Simulation summary

[transition-state theory on rev-vdW-DF2//r2SCAN+rVV10 (no better than guessing on published processes)] pristine Cu(111) compared with an amorphous Si₃N₄ surface carrying 4.3 NH₂ and 4.3 NH groups per nm², initial uptake of tetrakis(tert-butoxo)hafnium after the inhibitor butanethiol (100 Pa; a layer with a one-molecule gap in each cell wherever it stays), 10 Pa precursor partial pressure (remark: this method missed its lab check on sticking probabilities; first steps on ideal surfaces, not a film's selectivity; one patch of a glass that a learned potential made; the slab has a lower form; this approach missed its lab check on selectivity; uptake on Cu(111) may be too high): log10 of the uptake rate ratio of Cu(111) to Si₃N₄ at 150 °C = -27.9, log10 of the uptake rate ratio of Cu(111) to Si₃N₄ at 250 °C = -22.3